First-principles data

At the HISS level, near-interfacial V_O defect with one Cl atom added, a-SiO2 on a-InGaZnO4 (1.2 Å into the a-InGaZnO4 from interface 2) (remark: one site in one model; shallow levels aren't counted) shows a most stable charge state over the full EF range of the a-InGaZnO4 bandgap of 1 e.

At the r²SCAN with half a core hole level, an O atom (neighbours In at 2.08 Å (which has 5 O), In at 2.14 Å (5 O), In at 2.23 Å (5 O), In at 2.26 Å (6 O)) in amorphous In2O3 (defect-free, quenched sample 3, 1 eV broadening, energy scale calibrated to ZnO's measured peak) (remark: not checked against measurements; a learned potential made the glass) shows a cross section at the 1st of 3 maxima in the O K-edge NEXAFS spectrum of 1.19 Mb, an O K-edge absorption cross section at the 2nd of 3 peaks of 0.93 Mb and an oxygen K-edge X-ray absorption cross section at peak 3 of 3 of 0.40 Mb.

According to rev-vdW-DF2//r²SCAN+rVV10, XeF2 adsorbed on α-cristobalite SiO2(101) with 4.9 Si-CH3 per nm² (coverage 0.61 per nm², reacted: split into XeCH3F (with CH3 from the surface, unbound) and F (on Si), 1 Xe-F bond opened) (remark: not checked against measurements; other products may be lower) has an adsorption energy with surface reaction, referenced to the gas-phase molecule (exothermic negative) of -1.97 eV.

According to PBE0-D3(BJ)//ωB97X-D3(BJ), the gas-phase dissociative ionization e⁻ + Co(CO)3 → Co(CO)2 + CO⁺ + 2 e⁻ (remark: not checked against measurements; the double hybrid and the other functionals disagree) has a thermochemical threshold at 0 K of 15.40 eV.

According to r²SCAN+rVV10, the etch step *CuBr + *Br → CuBr2(g) (the Cu is an adatom, and takes Br from the terrace) on Cu(111) with 4.6 Br/nm² on the terrace (lateral cell area of 0.88 nm²) (remark: not checked against measurements; the open-shell product is less sure; the saddle may be that of another motion) has an overall barrier including desorption (largest rise from any state to a later one) of 3.41 eV.

According to r²SCAN+rVV10 with HSE06 band edges, Ru on Mo's site in 2H-MoTe2 [P63/mmc] (remark: a charge may not be stable) has a highest thermodynamically stable charge state of 2 e.

According to optB88-vdW//rev-vdW-DF2, TiI4* → TiI3* + I* on Si/Ti-terminated Ti5Si3(0001) (remark: the same calculation in rev-vdW-DF2 missed its lab check; its magnetic state may differ from rev-vdW-DF2's; the program warned about an electronic state; the barrier may be far too high, as the path may not begin at the reactant's lowest pose; it probably has a faster way to split) has an activation energy from the adsorbed reactant of 0.72 eV.

At the DFT-r2SCAN level, a Ga atom (bonded to 4 O; 3.25 Å from the defect) at interstitial H (charge -1; as H on metal; nearest metals In at 1.8 Å, In at 2.3 Å, Ga at 3.2 Å, Zn at 3.5 Å and Ga at 3.5 Å) in InGaZnO4 (amorphous, low density, 5.53 g/cm³) (remark: not checked against measurements; a learned potential made the glass; usually not the lowest form at this charge; without the cell's charged background, about 0.2 eV higher per unit of positive charge; with the core hole its sign may differ) shows an initial-state contribution to the Ga 1s binding energy shift from the average over Ga atoms in the defect-free film of -0.28 eV and an initial-state Ga 1s core-level shift (CLS) from the same atom's binding energy in the pristine structure of -0.13 eV.

At the DFT-r2SCAN level, an O atom (bonded to 3 In at 2.10 to 2.13 Å) in amorphous In-Ga-Zn oxide (In:Ga:Zn = 10:1:1) (defect-free, quenched sample 1) (remark: such values missed their lab check; a learned potential made the glass) shows a ¹⁷O C_Q of 6.05 MHz and a η (EFG) of 0.30.

According to r²SCAN+rVV10 on rescaled rev-vdW-DF2 geometries, the Ga_Co defect 3.0 Å beneath the Co/Si-terminated (100) surface of CoSi (remark: the same calculation in rev-vdW-DF2 missed its lab check on pure metals; the slab may have a lower magnetic state; metastable, as a structure with a displaced host atom lies lower) has an E_segr from a like site at 4.3 Å depth to this site (negative if exothermic) of -0.51 eV.

At the detailed balance with unit sticking on rev-vdW-DF2 level, NHNH on the (211) surface of rhodium (remark: this method missed its lab check on binding energies) shows a log10 k_des(200 °C) in s⁻¹ of -9.6, a log10 k_des(300 °C) in s⁻¹ of -4.9 and a log10 k_des(400 °C) in s⁻¹ of -1.6.

According to RPBE-D3//r²SCAN+rVV10, trisilylamine adsorbed on β-Si3N4(0001) with 6.0 F and 6.0 NH per nm² (molecularly adsorbed at 0.67 per nm²) (remark: not checked against measurements) has an adsorption energy (negative if bound) of -0.48 eV.

According to HSE06 on r²SCAN geometries, an In atom (bonded to 5 O; 3.87 Å from the defect) at interstitial H (charge +1; as a hydroxyl; nearest metals Ga at 2.4 Å, In at 2.7 Å, Ga at 3.0 Å, Ga at 3.0 Å and In at 3.1 Å) in In-Ga-O in the amorphous phase (In:Ga at. ratio 1:1) (remark: such values missed their lab check, which had only other elements; a learned potential made the glass) has a ¹¹⁵In nuclear quadrupole coupling constant (C_Q) of -184 MHz.

According to r²SCAN+rVV10, a bilayer of H-MoSTe (S-Mo-Te from the bottom) on MoSe2 in AbA AcA stacking (sites labeled bottom to top, uppercase for anions and lowercase for cations, strained to the same lattice parameter) (remark: not checked against measurements) has a stacking energy relative to AbA BaB of 74.41 meV per unit cell, a vertical distance between the nearest atomic planes of adjacent layers of 3.730 Å and an electrostatic potential difference (vacuum above minus vacuum below) of 1462.1 mV.

According to HSE06 ΔSCF on r²SCAN geometries, a carbon self-interstitial adjacent to a silicon-on-carbon antisite defect (C_i–Si_C) in 4H-silicon carbide [P63mc] (4H polytype, charge 0, on the C site with 4 Si at 1.89 Å, atom: Si with 1 C at 1.86 Å and 4 Si at 2.15 to 2.30 Å, part of the defect) (remark: such values missed their lab check; the frozen core may make Si's shifts 10 to 20% too large) has a ΔEB(Si 2p) relative to the perfect-crystal Si site average of -2.01 eV.

At the DFT-r2SCAN level, C on O's site in monoclinic HfO2 [P21/c] (on the O site with 3 Hf neighbours at a mean 2.08 Å, net spin 1 μB at charge +3 and 0 μB at charge +2) (remark: it has rearranged away from the named sites; one charge is never the lowest (negative U); the spin is unsure) shows a mass-weighted displacement ΔQ between charge states +3 and +2 of 2.32 amu^½ Å and a maximum ionic displacement between the +3 and +2 charge states of 0.15 Å.

At the DFT-r2SCAN level, Nb on Ni's site at the antiphase boundary on (112) in NiAl [Pm-3m] (with a shift of 1/2[11-1]) shows a Q_Bader(Nb), site nearest the fault plane of -0.30 e, a shortest interatomic distance from Nb at the site adjacent to the fault plane (closest site) of 2.537 Å, a Bader charge on Nb in the bulk-like region far from the fault of -1.20 e, a nearest-neighbor distance of Nb far from the fault of 2.588 Å and a relaxation volume far from the fault of 11.9 Å³.

At the DFT-r2SCAN level, Mo migration by the vacancy mechanism in MoSi2 [I4/mmm] (self-diffusion, rich limits set by the pure elements or spontaneous vacancies, ignoring other compounds) (remark: this method missed its lab check; may not be converged with the cell's size; a structure wasn't relaxed in its final electronic state; diffusion in real samples may be far faster) shows an activation energy of diffusion with equilibrium vacancies, Mo-rich of 10.47 eV and an activation energy of diffusion with equilibrium vacancies, Si-rich of 9.06 eV.

At the optB88-vdW//rev-vdW-DF2 level, the CCHCH(O)CH2CH2CH ring adsorbed on Ru(0001) (remark: the same calculation in rev-vdW-DF2 missed its lab check) shows a formation energy E_f with respect to gaseous H2O, CH4 and H2 of 4.98 eV.

At the rev-vdW-DF2 level, the SiHN(CH3)2* fragmentation step giving N(CH3)2* + SiH* on an Mo(321) slab (remark: this method missed its lab check; further bonds break past the saddle) shows an activation energy from the adsorbed reactant of 0.26 eV.

According to DFT-r2SCAN, a Zn atom (neighbours O at 1.92, 1.94 and 2.14 Å; H at 1.68 Å; nearest metal Zn at 3.05 Å; 1.68 Å from the defect) at an O vacancy holding one H (charge +1; as H on metal; the missing O was bonded to 2 Ga and 2 Zn; nearest metals Zn at 1.8 Å, Zn at 2.0 Å, Ga at 2.5 Å, Zn at 3.0 Å and Ga at 3.0 Å) in amorphous Ga-Zn oxide (Ga:Zn = 1:1) (remark: not checked against measurements; a learned potential made the glass; without the cell's charged background, about 0.2 eV higher per unit of positive charge; with the core hole its sign may differ) has an initial-state contribution to the Zn 1s binding energy shift from the average over Zn atoms in the defect-free film of 0.39 eV and an initial-state Zn 1s core-level shift (CLS) from the same atom's binding energy in the pristine structure of 0.11 eV.

At the PBEsol (partly with r²SCAN force constants) + T-matrix and Boltzmann transport level, the oxygen interstitial (O_i) in zinc-blende aluminum arsenide (with 1 × 10²⁰ cm⁻³ of charge-neutral defects) (remark: the same calculation in r2SCAN missed its lab check; from a small supercell, whose images affect the defect strongly; rough, as an atom is too loosely held to be harmonic) shows a ⟨τph-def⁻¹⟩ at 0.5 THz of 0.033 ns⁻¹, a ⟨τph-def⁻¹⟩ at 1 THz of 0.27 ns⁻¹, a ⟨τph-def⁻¹⟩ at 1.5 THz of 2.7 ns⁻¹, a ⟨τph-def⁻¹⟩ at 2 THz of 45 ns⁻¹, a ⟨τph-def⁻¹⟩ at 3 THz of 46 ns⁻¹ and a ⟨τph-def⁻¹⟩ at 4 THz of 40 ns⁻¹.

According to detailed balance with unit sticking on RPBE//rev-vdW-DF2, Ir(Me-amd)(CO)2 adsorbed on Si-terminated IrSi(011) (axes b < a < c) (Me-amd: N,N'-dimethylacetamidinate) (remark: the same calculation in rev-vdW-DF2 missed its lab check on binding energies) has a log10 k_des(200 °C) in s⁻¹ of 6.7, a log10 k_des(300 °C) in s⁻¹ of 9.2 and a log10 k_des(400 °C) in s⁻¹ of 11.0.

According to CCSD(T)//ωB97X-D3(BJ), the gas-phase ligand exchange TiBr4 + Al(C2H5)3 → Ti(C2H5)Br3 + Al(C2H5)2Br (remark: not checked against measurements) has a heat of reaction ΔH at 298 K of -29.7 kJ mol⁻¹.